DFT results

| Compound | Symmetry | Case | Functional | Remark | Result |
|---|---|---|---|---|---|
| TiSi | Cmmm | [001] axis strained uniaxially by -1% | PET-OMAD-S (machine-learned potential) | - | mean atomic volume 14.1 A^3/atom |
| Sr2CrSnO6 | Fm-3m | - | LDA+U | doubtful: the smearing may have much effect on the result | total magnetic moment per atom 0.21 Bohr magnetons per atom |